r2SCAN run on Cd3STe2 (P3m1, No. 156) finished: theoretical maximum gap around the Fermi energy = 0.585 eV, theoretical gap between the highest occupied and lowest unoccupied levels = 0.585 eV
r²SCAN+D3(BJ) run on AuF2 (Cmce, No. 64), point defect Cu_Au, 1 out of 8 (remark: doubtful) finished: substitution energy = -2.83 eV
HSE06 run on β-RbCrCl3 (C2/m), (100) surface, 6.0 Å film (remark: not the ground state) finished: EA = 1.93 eV
PBEsol run on In3Al2P2As3(100) surface (Imm2, No. 44), film 6.2 angstroms in thickness finished: EA = 4.86 eV